{"formula": "Cd3HgZn3S7", "sg": "R3m", "case": "neutral Cd vacancy (site 2 of 3), 42-atom cell", "xc": "DFT (r2SCAN)", "mean outward shift of the defect site's first shell of neighbours [Å]": -0.169, "largest shift of a host atom [Å]": 0.220}
{"formula": "La2Co3RuGe4", "sg": "P-4m2", "case": "neutral Ge vacancy (next to 2 Co and 2 Ru), 30-atom cell", "xc": "DFT (r2SCAN)", "mean outward shift of the defect site's first shell of neighbours [Å]": -0.312, "largest shift of a host atom [Å]": 0.733}
{"formula": "Ga3N2P", "sg": "I-4m2, tetragonal", "case": "neutral Ga monovacancy (next to 4 N), calculated in a cell of 30 atoms", "xc": "DFT (r2SCAN)", "mean outward shift of the defect site's first shell of neighbours [Å]": 0.226, "largest shift of a host atom [Å]": 0.232}
{"formula": "NbBSe", "sg": "R-3m, rhombohedral", "case": "neutral Se monovacancy, calculated in a cell of 24 atoms", "xc": "r2SCAN+D3(BJ)", "mean outward shift of the defect site's first shell of neighbours [Å]": 0.049, "largest shift of a host atom [Å]": 0.049}